Calculated properties

r2SCAN meta-GGA gives SrIn2I4(110) (C2/m, #12) (13.3 Å film) a surface formation energy of 0.2 J/m².
rev-vdW-DF2 gives Hf3Zr2Mn(100) (Cmmm, #65) (9.7 Å film) (remark: doubtful: it includes the strain energy of another functional's geometry) a surface formation energy of 1.8 J/m².
MACE-MPA-0 (machine-learned potential) gives Nb2Co3Zn2(11-20) (R-3m, #166) (10.5 Å film) a surface formation energy of 1.9 J/m².
r2SCAN meta-GGA predicts that RbCaSb(100) (P4/nmm, #129) (13.3 Å film) has a surface formation energy of 0.5 J/m².
GGA-PBEsol gives the (100) surface of Ti4NbN4 (I4/m) (13.3 Å film) a surface formation energy of 2.5 J/m².
HSE06 hybrid DFT predicts that the (010) surface of Sc4AsTe4 (C2/m) (6.0 Å film) (remark: doubtful: it includes the strain energy of another functional's geometry) has a surface formation energy of 0.8 J/m².
GGA-PBEsol predicts that Hf3CoGe2(001) (Pnma, #62) (15.4 Å film) has a surface formation energy of 2.0 J/m².
HSE06 hybrid DFT gives Sc2AuAl3(10-10) (P6_3/mmc, #194) (13.9 Å film) (remark: doubtful: it includes the strain energy of another functional's geometry) a surface formation energy of 1.3 J/m².
GGA-PBEsol gives Sr2Sc2O5(001) (C2/m, #12) (11.1 Å film) (remark: doubtful: the cells may differ in a second way, such as a distortion that only some of them made, so their differences needn't come from the stated change) a surface formation energy of 1.0 J/m².
GGA-PBEsol gives ZrAuIn(110) (F-43m, #216) (20.4 Å film) a surface formation energy of 1.8 J/m².
GGA-PBEsol gives CaLa2Pd(100) (Pnma, #62) (11.1 Å film) a surface formation energy of 0.9 J/m².
PET-OMAD-S (machine-learned potential) gives the (100) surface of YZrAs (P4/nmm) (6.1 Å film) a surface formation energy of 1.4 J/m².